Calculated properties

compound  space group  system  method  remark  result
CuWO3F2  P21/m  Ag substituting for Cu, 1 in 4  r2SCAN meta-GGA  doubtful  total magnetic moment per cell 4 μB
CdSn2Te3  I4/mmm  Ge-for-Sn substitution (Ge_Sn), substituted fraction x = 1/10  r2SCAN meta-GGA  -  lattice parameter a 4.427 Å; c lattice constant 18.67 Å; average bond length at the dopant site (6 nearest neighbors) 3.040 Å; atomic volume change ΔΩ/Ω0 -1.189 %
Zr2Ta3Ir(10-10)  P63/mmc  14.3 Å thick  DFT (PBEsol)  -  density of electronic states g(E) within roughly 0.2 eV on either side of the Fermi level 1.011 states/eV per atom
MoCo2(0 0 1)  Cmcm  4.1 Å thick  WC  -  density of electronic states g(E) within roughly 0.2 eV on either side of the Fermi level 1.246 states/eV per atom; spin polarization ratio near the Fermi energy -13.11 %; maximum local spin moment 0.859 μB
K3ReC4N4O2  P-1  neutral vacant C site (Vac_C) (site 2 of 2), 28-atom cell, μi = μi(pure element)  HSE06 hybrid DFT  -  E_f 1.71 eV
ordered TiS0.5Te1.5  Pm  ultrathin sheet, layer count 1  HSE06+D3(BJ)  doubtful  workfunction 4.83 eV
RhPt3(1 0 0)  I4/mmm  7.8 Å thick  MACE-MPA-0 (machine-learned potential)  -  E_surf 2.01 J m⁻²
Ba3Ga5  P63/mmc  neutral Ga vacancy (4-fold site), 32-atom cell, Ga-rich  r2SCAN meta-GGA  -  E_f 1.61 eV
MgRuO4  -  (001) film, about 10 Å thick (on the ordered crystal's own axes), with Se for the outermost O  DFT (PBEsol)  -  workfunction 5.40 eV
CuInTeS  P1  -  DFT (PBEsol)  -  V/N 24.8 Å³/atom
B2 TiRu  Pm-3m  Pb substituting for Ru, 1 in 16  r2SCAN meta-GGA  -  lattice parameter a 3.089 Å; average bond length at the dopant site (8 nearest neighbors) 2.780 Å; atomic volume change ΔΩ/Ω0 2.147 %
HfZr2S3Te3  P1  ultrathin sheet, 3-layer  DFT-LDA  -  workfunction 5.35 eV
LaRuCo2(11-20)  R3m  4.1 Å thick  HSE06 hybrid DFT  -  density of electronic states g(E) within roughly 0.2 eV on either side of the Fermi level 0.425 states/eV per atom; spin polarization ratio near the Fermi energy -16.99 %; maximum local spin moment 2.119 μB
CuTe2Se2  P-1  neutral Te vacancy, 30-atom cell  DFT (PBEsol)  -  density of electronic states g(E) within roughly 0.4 eV on either side of the Fermi level 0.419 states/eV per atom
Ca2MgAg4Al3  P-4m2  Ga-for-Mg substitution (Ga_Mg), substituted fraction x = 1/4  r2SCAN meta-GGA  -  lattice parameter a 4.384 Å; c lattice constant 11.02 Å; average bond length at the dopant site (4 nearest neighbors) 2.622 Å; atomic volume change ΔΩ/Ω0 -0.856 %
SrZrPI(11-20)  R3m  6.0 Å thick  HSE06 hybrid DFT  doubtful: this k-mesh is coarse for a metal  workfunction 2.34 eV
CsRbCaCl4(1 0 0)  I4mm  10.6 Å thick  GAM  -  VBM depth below vacuum 6.14 eV
NiO (nickel(II) oxide)  R-3m  S-for-O substitution (S_O), substituted fraction x = 1/14  CAM-B3LYP  -  total magnetic moment per cell 0.000 μB; maximum local spin moment 1.708 μB
ordered Mg0.5Cd0.5Se(0 1 0)  Cm  10.6 Å thick  HISS+SOC  -  calculated minimum direct band gap 3.135 eV
UNi2P2(1 0 0)  I4/mmm  7.4 Å thick  PBEsol+SOC  -  net magnetization 0.37 μB per atom
ilmenite-type LiNbO3  R-3  Ba substituting for Nb, 1 in 8  DFT (PBEsol)  -  substitution energy E_sub 7.89 eV
Th3NpO4Se4  I4mm  -  DFT (PBEsol)  doubtful  density of electronic states g(E) within roughly 0.4 eV on either side of the Fermi level 0.558 states/eV per atom; spin polarization ratio near the Fermi energy 95.86 %
SrWO4 (strontium tungstate)  -  film with its surfaces parallel to the (010) planes, ~12 Å thick, indexed on the ordered crystal's axes, outermost O replaced by S  TASK  -  VBM depth below vacuum 6.70 eV
fluorite neptunium(IV) oxide(1 1 0)  -  7.5 Å thick  DFT (PBEsol)  -  net magnetization 1.00 μB per atom